First-principles data

amorphous HfO2 with 6.7 OH per nm², inhibitor layer of bis(dimethylamino)dimethylsilane (bound by SiMe2(NMe2)2 + H* → SiC4H12N* + C2H7N), 1.19 nm² cell | HSE06-D3(BJ)//r2SCAN+rVV10 (remark: r2SCAN+rVV10 missed its lab check on layers' densities and losses; one patch of a glass that a learned potential made; sensitive to the site; the full layer is bonded otherwise than a lone molecule) | coverage-dependent reaction energy per added molecule (0.8 to 1.7 molecules per nm²) -1.41 eV | coverage-dependent reaction energy per added molecule (1.7 to 2.5 molecules per nm²) -0.76 eV
bare Pt(111), inhibitor layer of bis(dimethylamino)dimethylsilane (bound by SiMe2(NMe2)2 → SiC6H17N2* + ½ H2), 1.67 nm² cell | RPBE//r2SCAN+rVV10 (remark: r2SCAN+rVV10 missed its lab check on layers' densities and losses; another form might fill its gaps) | coverage-dependent reaction energy per added molecule (0.6 to 1.2 molecules per nm²) 1.82 eV | coverage-dependent reaction energy per added molecule (1.2 to 1.8 molecules per nm²) 2.07 eV
bare Ru(0001), inhibitor layer of pyridine (bound by pyridine → pyridine*), 1.57 nm² cell | r2SCAN+rVV10 (remark: this method missed its lab check on layers' densities and losses) | coverage-dependent reaction energy per added molecule (0 to 0.6 molecules per nm²) -2.84 eV | coverage-dependent reaction energy per added molecule (0.6 to 1.3 molecules per nm²) -2.59 eV | coverage-dependent reaction energy per added molecule (1.3 to 1.9 molecules per nm²) -2.44 eV | coverage-dependent reaction energy per added molecule (1.9 to 2.5 molecules per nm²) -2.02 eV | coverage-dependent reaction energy per added molecule (2.5 to 3.2 molecules per nm²) 0.58 eV
a-Si₃N₄ with 4.3 NH₂/nm² and 4.3 NH/nm², inhibitor layer of benzaldehyde (bound by benzaldehyde + H* → C7H7O*), supercell area of 1.16 nm² | HSE06-D3(BJ)//r2SCAN+rVV10 (remark: r2SCAN+rVV10 missed its lab check on layers' densities and losses; one patch of a glass that a learned potential made; the slab has a lower form; this layer may not form) | coverage-dependent reaction energy per added molecule (0 to 0.9 molecules per nm²) -1.19 eV | coverage-dependent reaction energy per added molecule (0.9 to 1.7 molecules per nm²) -1.05 eV | coverage-dependent reaction energy per added molecule (1.7 to 2.6 molecules per nm²) -0.89 eV | coverage-dependent reaction energy per added molecule (2.6 to 3.4 molecules per nm²) -0.96 eV | coverage-dependent reaction energy per added molecule (3.4 to 4.3 molecules per nm²) -0.90 eV | coverage-dependent reaction energy per added molecule (4.3 to 5.2 molecules per nm²) 0.80 eV
bare wurtzite ZnO(10-10), ordered monolayer of the phosphonic acid C18H39O3P (R-PO(OH)2 → RPO3H* + H*, R = octadecyl, H* on a surface anion) | rev-vdW-DF2 (remark: not checked against measurements; a small difference, which magnifies errors; at one density or more, a proton has passed between the heads, so the equation gives their average form) | incremental reaction energy per added molecule (2.98 → 3.98 nm⁻², negative if exothermic) -3.7 eV
α-cristobalite SiO₂(101) surface with 4.9 single silanol groups per nm², ordered monolayer of the silanetriol C2H8O3Si (O-H* + R-Si(OH)3 → O-Si(OH)2R* + H2O, R = ethyl) | BEEF-vdW on rev-vdW-DF2 geometries (remark: not checked against measurements; the silanes aren't cross-linked; a small difference, which magnifies errors) | incremental reaction energy per added molecule (2.45 → 4.90 nm⁻², negative if exothermic) -0.4 eV
bare C54-TiSi2(001), inhibitor layer of acetic acid (bound by AcOH → C2H3O2* + H*), 1.57 nm² cell | optB88-vdW//r2SCAN+rVV10 (remark: r2SCAN+rVV10 missed its lab check on layers' densities and losses; the slab has a lower form) | coverage-dependent reaction energy per added molecule (0 to 0.6 molecules per nm²) -2.54 eV | coverage-dependent reaction energy per added molecule (0.6 to 1.3 molecules per nm²) -2.53 eV | coverage-dependent reaction energy per added molecule (1.3 to 1.9 molecules per nm²) -2.29 eV | coverage-dependent reaction energy per added molecule (1.9 to 2.6 molecules per nm²) -1.95 eV | coverage-dependent reaction energy per added molecule (2.6 to 3.2 molecules per nm²) -2.26 eV | coverage-dependent reaction energy per added molecule (3.2 to 3.8 molecules per nm²) -1.12 eV
pristine Cu₂O(111), ordered monolayer of the carboxylic acid C12H24O2 (R-COOH → RCOO* + H*, R = undecyl, H* on a surface anion) | r2SCAN+rVV10 on rev-vdW-DF2 geometries (remark: not checked against measurements; a non-stoichiometric surface may be more stable; a small difference, which magnifies errors; at one density or more, not every molecule is bonded to the surface; at one density or more, protons moved, so the layer isn't quite the equation's product; at one density or more, includes a rearrangement of the surface) | incremental reaction energy per added molecule (3.23 → 4.84 nm⁻², negative if exothermic) -1.9 eV
bare Cu(111), inhibitor layer of phenol (bound by phenol → C6H5O* + ½ H2), 1.48 nm² cell | optB88-vdW//r2SCAN+rVV10 (remark: r2SCAN+rVV10 missed its lab check on layers' densities and losses) | coverage-dependent reaction energy per added molecule (0 to 0.7 molecules per nm²) -0.31 eV | coverage-dependent reaction energy per added molecule (0.7 to 1.3 molecules per nm²) -0.46 eV | coverage-dependent reaction energy per added molecule (1.3 to 2 molecules per nm²) -0.45 eV | coverage-dependent reaction energy per added molecule (2 to 2.7 molecules per nm²) -0.54 eV | coverage-dependent reaction energy per added molecule (2.7 to 3.4 molecules per nm²) -1.14 eV | coverage-dependent reaction energy per added molecule (3.4 to 4 molecules per nm²) -0.37 eV
bare α-Al2O3(0001), ordered monolayer of the thiol C6HF5S (R-SH → RS* + H*, R = pentafluorophenyl, H* on a surface anion) | BEEF-vdW on rev-vdW-DF2 geometries (remark: not checked against measurements; a small difference, which magnifies errors; at one density or more, a surface atom has sunk, which raises the work function, and another form may be as low) | incremental reaction energy per added molecule (2.04 → 2.56 nm⁻², negative if exothermic) -1.1 eV
bare W(110) surface, ordered monolayer of the sulfonic acid C12H26O3S (R-SO3H → RSO3* + ½ H2, R = dodecyl) | r2SCAN+rVV10 on rev-vdW-DF2 geometries (remark: not checked against measurements; a small difference, which magnifies errors) | incremental reaction energy per added molecule (3.54 → 4.04 nm⁻², negative if exothermic) -4.2 eV | incremental reaction energy per added molecule (4.04 → 4.72 nm⁻², negative if exothermic) -4.3 eV
bare rutile SnO2(110), ordered monolayer of the thiol C8H18S (R-SH → RS* + H*, R = octyl, H* on a surface anion) | rev-vdW-DF2 (remark: not checked against measurements; sensitive to the slab's thickness; a small difference, which magnifies errors; at one density or more, the slab's gap closes, so charge may pass between its sides) | incremental reaction energy per added molecule (3.11 → 4.66 nm⁻², negative if exothermic) -0.7 eV
bare monoclinic WO₃(001) substrate, ordered monolayer of the alcohol C8H18O (R-OH → RO* + H*, R = octyl, H* on a surface anion) | rev-vdW-DF2 (remark: not checked against measurements; a small difference, which magnifies errors; at one density or more, protons moved, so the layer isn't quite the equation's product) | incremental reaction energy per added molecule (1.84 → 3.69 nm⁻², negative if exothermic) -1.8 eV
disordered RuO₂ layer on Ru(0001), with 3.8 OH per nm² (a model of ruthenium's native oxide), inhibitor layer of bis(dimethylamino)dimethylsilane (bound by SiMe2(NMe2)2 + H* → SiC4H12N* + C2H7N), supercell area of 1.57 nm² | rev-vdW-DF2//r2SCAN+rVV10 (remark: r2SCAN+rVV10 missed its lab check on layers' densities and losses; its electronic state is in doubt; one patch of a glass that a learned potential made) | coverage-dependent reaction energy per added molecule (0 to 0.6 molecules per nm²) -1.20 eV | coverage-dependent reaction energy per added molecule (0.6 to 1.3 molecules per nm²) -1.12 eV | coverage-dependent reaction energy per added molecule (1.3 to 1.9 molecules per nm²) -0.79 eV | coverage-dependent reaction energy per added molecule (1.9 to 2.5 molecules per nm²) -0.04 eV
bare Mo(110), inhibitor layer of methanesulfonic acid (bound by MeSO3H → CH3SO3* + ½ H2), 1.54 nm² cell | rev-vdW-DF2//r2SCAN+rVV10 (remark: r2SCAN+rVV10 missed its lab check on layers' densities and losses) | coverage-dependent reaction energy per added molecule (0 to 0.7 molecules per nm²) -2.50 eV | coverage-dependent reaction energy per added molecule (0.7 to 1.3 molecules per nm²) -2.50 eV | coverage-dependent reaction energy per added molecule (1.3 to 2 molecules per nm²) -2.52 eV | coverage-dependent reaction energy per added molecule (2 to 2.6 molecules per nm²) -2.39 eV | coverage-dependent reaction energy per added molecule (2.6 to 3.3 molecules per nm²) -2.45 eV | coverage-dependent reaction energy per added molecule (3.3 to 3.9 molecules per nm²) -2.53 eV
TiN(111), with a full layer of O in the places of the next N, and H on one O in three, inhibitor layer of butylphosphonic acid (bound by BuPO3H2 → BuPO3H2*), 1.62 nm² cell | RPBE//r2SCAN+rVV10 (remark: r2SCAN+rVV10 missed its lab check on layers' densities and losses) | coverage-dependent reaction energy per added molecule (3.7 to 4.3 molecules per nm²) 0.34 eV | coverage-dependent reaction energy per added molecule (4.3 to 4.9 molecules per nm²) 1.42 eV | coverage-dependent reaction energy per added molecule (4.9 to 5.5 molecules per nm²) 2.91 eV
bare anatase TiO2(101), ordered monolayer of the phosphonic acid C2H7O3P (R-PO(OH)2 → RPO3H* + H*, R = ethyl, H* on a surface anion) | BEEF-vdW on rev-vdW-DF2 geometries (remark: not checked against measurements; a small difference, which magnifies errors) | incremental reaction energy per added molecule (2.58 → 3.45 nm⁻², negative if exothermic) -1.9 eV
bare Co(0001), ordered monolayer of the alkyne C10H18 (R-C≡CH → RCC* + ½ H2, R = octyl) | BEEF-vdW on rev-vdW-DF2 geometries (remark: not checked against measurements; a small difference, which magnifies errors) | incremental reaction energy per added molecule (3.81 → 4.76 nm⁻², negative if exothermic) -1.6 eV | incremental reaction energy per added molecule (4.76 → 5.44 nm⁻², negative if exothermic) -0.8 eV